Task: estimate the rev-vdW-DF2 result for interstitial O in the subsurface of Sc-terminated ScSi(010) (axes c < a < b, 1.7×10¹⁴ O atoms/cm², most stable site at most 2.15 Å deep) (remark: run without spin, though it may be magnetic).
Answer: O vibrational frequency (lowest of three modes, frozen lattice) 317 cm^-1, O vibrational frequency (second highest of three modes, frozen lattice) 466 cm^-1 and highest of the three vibrational frequencies of O (host atoms fixed) 582 cm^-1